{"compound": "Ruddlesden-Popper Ba2ZrO4", "system": "+3% strain applied along the [110] axis", "method": "PBE", "E(ε) − E(0) [meV atom⁻¹]": 6.805, "uniaxial stress σ (positive in tension) [GPa]": 4.255}
{"compound": "tungsten disulfide", "system": "nanosheet, +1% in-plane uniaxial strain perpendicular to the shortest lattice vector", "method": "PBEsol", "E(ε) − E(0) [meV atom⁻¹]": 1.217, "in-plane uniaxial stress (+ tensile, − compressive) [N/m]": 1.442}
{"compound": "Mo2 S3 Se1", "system": "nanosheet, +1.5% uniaxial strain along the shortest lattice vector", "method": "Stillinger-Weber (force field)", "E(ε) − E(0) [meV atom⁻¹]": 1.913, "in-plane uniaxial stress (+ tensile, − compressive) [N/m]": 1.393}
{"compound": "monoclinic Nb1 S3 Te1 W1", "space_group": "No. 6", "system": "(001)-plane biaxial strain: +1%, cell clamped out of plane", "method": "PBE+D3(BJ)", "E(ε) − E(0) [meV atom⁻¹]": 2.096, "half-trace of the in-plane stress tensor (compression negative) [GPa]": 2.075}
{"compound": "tetragonal Co5 Fe2", "space_group": "No. 139", "system": "(001)-plane biaxial strain: -1.5%, cell clamped out of plane", "method": "EAM (force field)", "E(ε) − E(0) [meV atom⁻¹]": 5.145, "half-trace of the in-plane stress tensor (compression negative) [GPa]": -5.250}
{"compound": "rock-salt magnesium oxide", "system": "+4.5% biaxial strain parallel to (111)", "method": "LDA", "E(ε) − E(0) [meV atom⁻¹]": 42.38, "half-trace of the in-plane stress tensor (compression negative) [GPa]": 15.18}
{"compound": "TiTaAl4", "space_group": "Imma", "system": "-1.5% uniaxial strain along [010]", "method": "MACE-MPA-0 (machine-learned potential)", "E(ε) − E(0) [meV atom⁻¹]": 1.322, "uniaxial stress σ (positive in tension) [GPa]": -1.762}
{"compound": "Na4SSe", "space_group": "P4/mmm", "system": "+2% biaxial strain in the (001) plane, other dimensions held", "method": "r2SCAN+D3(BJ)", "E(ε) − E(0) [meV atom⁻¹]": 3.662, "half-trace of the in-plane stress tensor (compression negative) [GPa]": 1.349}
{"compound": "orthorhombic Al1 As3 Ga2", "space_group": "No. 44", "system": "(001)-plane biaxial strain: +2%, cell clamped out of plane", "method": "LDA", "E(ε) − E(0) [meV atom⁻¹]": 8.947, "half-trace of the in-plane stress tensor (compression negative) [GPa]": 3.079}
{"compound": "tetragonal As1 In2 P1", "space_group": "No. 115", "system": "+2% [001] uniaxial strain, lateral dimensions fixed", "method": "GFN1-xTB (tight binding)", "E(ε) − E(0) [meV atom⁻¹]": 2.572, "uniaxial stress σ (positive in tension) [GPa]": 1.502}
{"compound": "β-dimolybdenum nitride", "system": "(001)-plane biaxial strain: -1.5%, cell clamped out of plane", "method": "PBEsol", "remark": "doubtful", "E(ε) − E(0) [meV atom⁻¹]": 14.08}
{"compound": "rock-salt AgCl", "space_group": "Fm-3m", "system": "+1.5% biaxial strain in the (110) plane", "method": "PET-OMAD-S (machine-learned potential)", "E(ε) − E(0) [meV atom⁻¹]": 1.069, "half-trace of the in-plane stress tensor (compression negative) [GPa]": 0.569}
{"compound": "tetragonal Ba3 O9 Sn2 Zr1", "space_group": "No. 123", "system": "(001)-plane biaxial strain: +2.4%, cell clamped out of plane", "method": "rigid-ion Morse (force field)", "E(ε) − E(0) [meV atom⁻¹]": 18.59, "half-trace of the in-plane stress tensor (compression negative) [GPa]": 8.105}
{"compound": "trigonal Mg1 S4 Zn3", "space_group": "No. 156", "system": "-1.5% biaxial strain parallel to (0001)", "method": "PET-OMat-S (machine-learned potential)", "E(ε) − E(0) [meV atom⁻¹]": 4.073, "half-trace of the in-plane stress tensor (compression negative) [GPa]": -2.107}
{"compound": "orthorhombic Bi1 Nb1 O6 Pb2", "space_group": "No. 38", "system": "+1% strain applied along the [001] axis", "method": "PBE", "E(ε) − E(0) [meV atom⁻¹]": -0.064, "uniaxial stress σ (positive in tension) [GPa]": 0.138}
{"compound": "rhombohedral Ga1 In1 N2", "space_group": "No. 160", "system": "+2.25% biaxial strain parallel to (0001)", "method": "revPBE+D3", "E(ε) − E(0) [meV atom⁻¹]": 11.27, "half-trace of the in-plane stress tensor (compression negative) [GPa]": 5.537}
{"compound": "monoclinic Ge1 O7 Sn1 Y2", "space_group": "No. 8", "system": "-2.25% biaxial strain parallel to (010)", "method": "PBE", "E(ε) − E(0) [meV atom⁻¹]": 7.625, "half-trace of the in-plane stress tensor (compression negative) [GPa]": -3.514}
{"compound": "VMoSeTe3", "system": "sheet, +2.4% biaxial strain in its plane", "method": "CHGNet 0.3.0 (machine-learned potential)", "E(ε) − E(0) [meV atom⁻¹]": 3.438, "mean in-plane 2D stress (positive = tensile) [N/m]": 0.395}
{"compound": "monoclinic Ge2 Hf1 Nb1 Si2", "space_group": "No. 5", "system": "+1% strain applied along the [010] axis", "method": "PET-OMat-S (machine-learned potential)", "E(ε) − E(0) [meV atom⁻¹]": 0.968, "uniaxial stress σ (positive in tension) [GPa]": 1.873}
{"compound": "SnSi7", "space_group": "R3m", "system": "+1% biaxial strain in the (0001) plane", "method": "GFN1-xTB (tight binding)", "E(ε) − E(0) [meV atom⁻¹]": 2.263, "half-trace of the in-plane stress tensor (compression negative) [GPa]": 1.527}
{"compound": "In1 Sb1 Te3", "system": "nanosheet, both in-plane lattice constants changed by +3%", "method": "PBE", "E(ε) − E(0) [meV atom⁻¹]": 10.97, "mean in-plane 2D stress (positive = tensile) [N/m]": 1.892}
{"compound": "monoclinic Ge1 Hg4 S6", "space_group": "No. 9", "system": "+0.75% biaxial strain parallel to (001)", "method": "PBE", "E(ε) − E(0) [meV atom⁻¹]": 0.417, "half-trace of the in-plane stress tensor (compression negative) [GPa]": 0.441}
{"compound": "InGa3N2As2", "space_group": "Pm", "system": "+1.5% biaxial strain in the (001) plane", "method": "PET-MAD-S 1.6 (machine-learned potential)", "E(ε) − E(0) [meV atom⁻¹]": 4.703, "half-trace of the in-plane stress tensor (compression negative) [GPa]": 2.771}
{"compound": "δ-molybdenum mononitride", "space_group": "No. 186", "system": "+1% biaxial strain parallel to (0001)", "method": "PBE", "E(ε) − E(0) [meV atom⁻¹]": 3.422, "half-trace of the in-plane stress tensor (compression negative) [GPa]": 5.644}